## Na3CaMg3AlF14 (R-3m)
r2SCAN results
bulk-to-shear modulus ratio: 1.65
longitudinal sound velocity vL: 6.82 km/s
vt: 3.95 km/s
mean sound velocity vm: 4.38 km/s
Debye characteristic temperature: 573 K
theoretical minimum κL: 1.6 W/(m K)